Calculated properties

We ran HISS on a near-interfacial C atom occupying one Si site in a stack of SiO₂ on the polar planes of 4H-SiC (4H-SiC(0001) Si-face/SiO₂, interface no. 1, 5.8 Å on the semiconductor side) (remark: one site in one model; the same calculation in HSE06 missed its lab check) and found that its transition level above valence band of 4H-SiC (+1/0) is 0.14 eV.